DFT results

Q: What does r²SCAN+rVV10 give for AsHgP (space group C2)?
A: The 11 component of the elastic stiffness tensor in Voigt notation is 103 GPa, the 12 component of the elastic stiffness tensor in Voigt notation is 8.8 GPa, the 13 component of the elastic stiffness tensor in Voigt notation is 34.6 GPa, the 22 component of the elastic stiffness tensor in Voigt notation is 107 GPa, the 23 component of the elastic stiffness tensor in Voigt notation is 8.6 GPa and the 33 component of the elastic stiffness tensor in Voigt notation is 34.4 GPa.

Q: What does r²SCAN give for Cu₂MgSe₃SiTe (space group Cm)?
A: The 46 component of the elastic stiffness tensor in Voigt notation is -0.7 GPa.

Q: What does r²SCAN give for Ag₂CaMg₅ (space group Immm)?
A: The 44 component of the elastic stiffness tensor in Voigt notation is 12.9 GPa, the 55 component of the elastic stiffness tensor in Voigt notation is 31.9 GPa and the 66 component of the elastic stiffness tensor in Voigt notation is 29.9 GPa.

Task: estimate the r²SCAN+rVV10 result for Ba₂BiGeS₅ (space group Cmc2₁).
Answer: 11 component of the elastic stiffness tensor in Voigt notation 118 GPa, 12 component of the elastic stiffness tensor in Voigt notation 28.9 GPa, 13 component of the elastic stiffness tensor in Voigt notation 33.6 GPa, 22 component of the elastic stiffness tensor in Voigt notation 64.6 GPa, 23 component of the elastic stiffness tensor in Voigt notation 29.8 GPa and 33 component of the elastic stiffness tensor in Voigt notation 49.6 GPa